{"formula": "cubic diamond (C)", "case": "silver interstitial (Ag_{i}), lowest-energy state along the hop path", "xc": "HSE06 hybrid DFT", "remark": "the same calculation in r2SCAN missed its lab check", "minimum eigenvalue of the elastic dipole tensor P(q = +1), electron chemical potential at the VBM (positive for a defect that expands the host) [eV]": 43.7, "intermediate principal component of the defect elastic dipole in charge state +1, Fermi energy at the valence-band maximum, positive for a defect that expands the host [eV]": 58.3, "P_max(q = +1, E_F = E_VBM), largest eigenvalue of the elastic dipole tensor (positive = expansion) [eV]": 104.6}
{"formula": "NiSi2", "sg": "Fm-3m", "case": "randomly distributed P_Si substitutional defects, concentration 18% on the silicon sublattice, 12.1 per 100 sites overall", "xc": "DFT (PBEsol)", "root mean square deviation (RMSD) of atomic positions from the lattice sites [Å]": 0.04, "largest principal strain against the perfect crystal at equal volume (in any cell, uncertain by up to 2 points) [%]": 0.5}
{"formula": "a rearranged form of amorphous SiO2 with OH, after replacing 0.7 OH per nm² by F", "case": "1.45 nm² cell", "xc": "r2SCAN+rVV10", "remark": "from a provisional projection; one patch of a glass that a learned potential made", "initial mean ICOHP of intact Si–O backbonds, surface Si later bonded to 1 added F [eV]": -8.80, "average Si-O back-bond ICOHP after surface modification (unbroken bonds, surface Si with 1 added F) [eV]": -9.00}
{"formula": "amorphous InGaZnO4 of low density (5.53 g/cm³)", "case": "O atom (bonded to 2 Ga and 1 Zn; 2.81 Å from the defect) at interstitial H (charge -1; as H on metal; nearest metals Zn at 1.8 Å, In at 1.9 Å, Ga at 2.6 Å, Zn at 2.7 Å and Ga at 3.4 Å)", "xc": "HSE06 on r2SCAN geometries", "remark": "such values missed their lab check; a learned potential made the glass; usually not the lowest form at this charge", "¹⁷O quadrupolar coupling constant C_Q [MHz]": 4.38}
{"formula": "step in which adsorbed CH3CHO and adsorbed O react to give adsorbed CH2CHO and adsorbed OH on Mo(110)", "xc": "r2SCAN+rVV10//rev-vdW-DF2", "remark": "not checked against measurements", "reaction energy relative to isolated adsorbed species, without coadsorbate interactions [eV]": 0.62}
{"formula": "w-GaN", "case": "(0001) thin film under -3% biaxial strain", "xc": "r2SCAN+rVV10", "mean BEC of Ga perpendicular to c [e]": 2.59, "mean Z*_33 of Ga (3 ∥ c) [e]": 2.76, "mean BEC of N perpendicular to c [e]": -2.59, "mean Z*_33 of N (3 ∥ c) [e]": -2.76}
{"formula": "amorphous 4:1:1 indium-gallium-zinc oxide", "case": "O atom (bonded to 3 In and 1 Ga; 3.18 Å from the defect) at an O vacancy holding two H (charge 0; as two H on metals; the missing O was bonded to 3 In and 1 Zn; nearest metals In at 2.1 Å, In at 2.1 Å, In at 2.1 Å, In at 3.3 Å and In at 3.8 Å)", "xc": "LAK on r2SCAN geometries", "remark": "such values missed their lab check; a learned potential made the glass; includes a lasting rearrangement of the glass", "¹⁷O quadrupolar coupling constant C_Q [MHz]": -1.83}
{"formula": "amorphous In-Ga-Zn oxide (In:Ga:Zn = 1:3:2)", "case": "O atom (bonded to 2 In, 1 Ga and 1 Zn; 3.15 Å from the defect) at interstitial H (charge -1; as a hydroxyl; nearest metals Zn at 2.5 Å, In at 2.7 Å, Ga at 2.8 Å, In at 2.8 Å and In at 3.0 Å)", "xc": "r2SCAN meta-GGA", "remark": "not checked against measurements; a learned potential made the glass; metals trap two of the electrons, and in HSE06 such forms are almost never as stable as charge +1; includes a lasting rearrangement of the glass; without the cell's charged background, about 0.2 eV higher per unit of positive charge; with the core hole its sign may differ", "initial-state O 1s core-level binding energy shift relative to the O average in the defect-free film [eV]": 0.06, "initial-state O 1s core-level shift (CLS) from the same atom's binding energy in the pristine structure [eV]": -0.41}
{"formula": "Al3Sc", "sg": "Pm-3m", "case": "Ta migration by the vacancy mechanism, on Al's site, paired with a vacancy of Al", "xc": "RPBE on r2SCAN geometries", "remark": "not checked against measurements", "solute–vacancy binding energy (positive = attractive) [eV]": 0.10}
{"formula": "shorted FeCAP made of (001)-oriented Pca21 Hf0.5Zr0.5O2 and Mo(110) electrodes", "case": "8 cation planes thick, ordered alloy, bcc Mo strained to fit the film, abrupt single-domain model, polarization counted from cubic fluorite, with 1/2 O removed and 1/2 F added for each outermost cation at its top interface, polarized away from the top interface", "xc": "PBEsol with a finer k-mesh on r2SCAN+rVV10 geometries", "remark": "not checked against measurements; includes any change in the interface's reconstruction", "energy change from the stoichiometric interface (relative to O2 and F2 at 0 K, uncorrected) [eV per O replaced]": 0.52}
{"formula": "wurtzite AlN with Mg on 16.7% of the cation sites and Hf on 16.7% of the cation sites", "case": "stress-free, one quasi-random Al32Mg8Hf8N48 cell", "xc": "DFT-LDA", "stiffened longitudinal acoustic velocity along c [km s⁻¹]": 7.51}
{"formula": "tetragonal (P42/nmc) Hf0.5Zr0.5O2:Al with Al at a cation-site fraction of 6.25% and compensating V_O at an O-site fraction of 1.56%", "case": "epitaxial constraint: polar phase (001), biaxial strain 0%, orientation of lowest energy for this phase, 1 SQS, Hf15Zr15Al2O63", "xc": "DFT-LDA", "remark": "not checked against measurements; the tetragonal cell is distorted, and is tetragonal only on average", "shortest lattice parameter of the pseudocubic cell [Å]": 4.977, "intermediate pseudo-cubic cell parameter [Å]": 5.006, "long-axis lattice parameter of the pseudocubic cell [Å]": 5.179}
{"formula": "Y/Nb co-substituted Pca2₁ ZrO2 (Y on 6.25% of cation sites, Nb on 6.25% of cation sites)", "case": "no applied stress, one SQS realization with cell contents Zr28Y2Nb2O64", "xc": "r2SCAN meta-GGA", "remark": "not checked against measurements", "Hill average of the bulk modulus, K_H [GPa]": 195, "shear modulus G (VRH) [GPa]": 102}
{"formula": "the reaction CH2N* → CH2* + N* on Si-terminated HfSi(210) (axes b < c < a)", "xc": "optB88-vdW//rev-vdW-DF2", "remark": "the same calculation in rev-vdW-DF2 missed its lab check", "intrinsic activation energy of the surface step, from the adsorbed reactant [eV]": 1.65}
{"formula": "amorphous HfO2 with 6.7 OH/nm²", "case": "reaction [C2H3O2]* + HfCp2Me2 → Me* + [C2H3O2]Hf(C5H5)2Me* (HfCp2Me2 = bis(cyclopentadienyl)dimethylhafnium) at a full inhibitor layer of acetic acid (bound by AcOH + OH* → C2H3O2* + H2O; 6.7 per nm²), 1.19 nm² slab cell, gas phase at 10 Pa", "xc": "transition-state theory on ωB97M-V//r2SCAN+rVV10", "remark": "not checked against measurements; from a constrained structure, not a true saddle; one patch of a glass that a learned potential made; the product can fall back, so it assumes a further step that takes 1 s; with estimated vibrations", "common logarithm of the net per-site reaction rate in s⁻¹ at 150 °C, competition from other reactions ignored": -26.0, "common logarithm of the net per-site reaction rate in s⁻¹ at 250 °C, competition from other reactions ignored": -24.0, "common logarithm of the net per-site reaction rate in s⁻¹ at 350 °C, competition from other reactions ignored": -22.7}
{"formula": "amorphous 3:1:2 indium-gallium-zinc oxide", "case": "In atom (bonded to 6 O; 2.77 Å from the defect) at interstitial H (charge -1; as a hydroxyl; nearest metals In at 2.7 Å, In at 2.8 Å, In at 2.8 Å, Ga at 2.9 Å and Zn at 3.3 Å)", "xc": "r2SCAN meta-GGA", "remark": "not checked against measurements; a learned potential made the glass; it may ionize in a larger cell; metals trap two of the electrons, and in HSE06 such forms are almost never as stable as charge +1; without the cell's charged background, about 0.2 eV higher per unit of positive charge; with the core hole its sign may differ", "initial-state In 1s core-level binding energy shift relative to the In average in the defect-free film [eV]": -0.05, "initial-state In 1s core-level shift (CLS) from the same atom's binding energy in the pristine structure [eV]": 0.16}